Compound; Case; Functional; Result
intermediate of the gas-phase ligand exchange Ti(CH3)2Cp2 + AlH3 → TiH(CH3)2Cp + AlH2Cp; singlet state, after bond formation but before bond cleavage; ωB97X-D3(BJ); "titanium–carbon distance for the bond that the reaction cleaves 2.40 Å; Ti-C Mayer bond order (bond broken by the reaction) 0.67; aluminum–hydrogen distance for the bond that the reaction cleaves 1.63 Å; Al-H Mayer bond order (bond broken by the reaction) 0.51; Ti–H distance (bond formed in the reaction) 1.83 Å; Mayer bond order for the titanium–hydrogen bond established in the course of the reaction 0.44"
gas-phase protolysis Ti(CH3)2Cp2 + HCl → Ti(CH3)2CpCl + CpH; -; ωB97X-D3(BJ); "R_Ti–C (reacting bond in reactant 1) 2.36 Å; MBO(Ti–C) for the reacting bond in the first reactant 1.91; Hirshfeld stockholder charge of the first reactant's titanium atom 0.34 e; length of the reacting H–Cl bond in the second reactant 1.28 Å; Mayer bond order of the second reactant's reacting hydrogen–chlorine bond 0.99"